When As_i diffusion in monoclinic gallium(III) oxide (path: the lowest for long-range travel along one line, charge +3) is calculated with r2SCAN (remark: not checked against measurements), the barrier height for migration is 0.81 eV.

When HfCl4 adsorbed on a full inhibitor layer of diethyl disulfide (bound by Et2S2 → 2 C2H5S*; 2.5 per nm²), less one molecule per cell, on bare Ru(0001) (1.57 nm² cell) is calculated with transition-state theory on optB88-vdW//r2SCAN+rVV10 (remark: not checked against measurements; with estimated vibrations), the Arrhenius activation energy of molecular desorption at 250 °C is 2.65 eV, the lg(k_des/s⁻¹), molecular desorption, T = 150 °C is -14.0, the lg(k_des/s⁻¹), molecular desorption, T = 250 °C is -7.9 and the lg(k_des/s⁻¹), molecular desorption, T = 350 °C is -3.8.